{"formula": "CsCl-type AlNi", "xc": "r²SCAN", "DOS within ~0.2 eV of EF [states/eV per atom]": 0.404, "mean magnitude of the group velocity on the Fermi surface [10⁵ m/s]": 7.499}
{"formula": "ReTcO₆", "sg": "P4/mmm, No. 123", "xc": "DFT-LDA", "DOS within ~0.2 eV of EF [states/eV per atom]": 0.250}
{"formula": "CoAl", "sg": "R3̄m, No. 166", "xc": "GGA-PBE", "DOS within ~0.2 eV of EF [states/eV per atom]": 0.882, "mean magnitude of the group velocity on the Fermi surface [10⁵ m/s]": 3.493, "spin polarization around the Fermi energy [%]": -27.70, "maximum local spin moment [μB]": 0.657}
{"formula": "YTe", "sg": "P6₃/mmc, No. 194", "xc": "GGA-PBE", "DOS within ~0.2 eV of EF [states/eV per atom]": 0.723, "mean magnitude of the group velocity on the Fermi surface [10⁵ m/s]": 3.985, "energy relative to the P6̄m2 phase [meV/atom]": -32.76}
{"formula": "cubic VC", "xc": "DFT-LDA", "DOS within ~0.2 eV of EF [states/eV per atom]": 0.547, "mean magnitude of the group velocity on the Fermi surface [10⁵ m/s]": 4.773}
{"formula": "L12 MnNi3", "sg": "Pm-3m", "xc": "r²SCAN", "DOS within ~0.2 eV of EF [states/eV per atom]": 0.475, "mean magnitude of the group velocity on the Fermi surface [10⁵ m/s]": 4.680, "spin polarization around the Fermi energy [%]": -19.91, "maximum local spin moment [μB]": 3.561, "measured": "ordered moment 3.2 μB (for Mn, ordered alloy)"}
{"formula": "SnSi₂Ge₃", "sg": "P3m1, No. 156", "xc": "r²SCAN", "remark": "doubtful", "DOS within ~0.2 eV of EF [states/eV per atom]": 0.023}
{"formula": "Fe₂CoPt₂", "sg": "I4mm, No. 107", "xc": "GGA-PBEsol", "remark": "doubtful", "DOS within ~0.2 eV of EF [states/eV per atom]": 0.790, "spin polarization around the Fermi energy [%]": -27.87}
{"formula": "Cu₂O₃", "sg": "Pn3̄m, No. 224", "xc": "GGA-PBEsol", "DOS within ~0.2 eV of EF [states/eV per atom]": 0.842}
{"formula": "ScVZn₂", "sg": "P4/mmm, No. 123", "case": "on the lattice of ScVCu2", "xc": "GGA-PBEsol", "DOS within ~0.2 eV of EF [states/eV per atom]": 0.887, "mean magnitude of the group velocity on the Fermi surface [10⁵ m/s]": 1.635}
{"formula": "Ba4BiSb", "sg": "I4mm", "case": "-3% biaxial strain in the (001) plane", "xc": "DFT-LDA", "remark": "doubtful", "DOS within ~0.2 eV of EF [states/eV per atom]": 0.744}
{"formula": "FeSb₂", "sg": "I4/mcm, No. 140", "xc": "optB86b-vdW", "DOS within ~0.2 eV of EF [states/eV per atom]": 0.851, "maximum local spin moment [μB]": 1.321}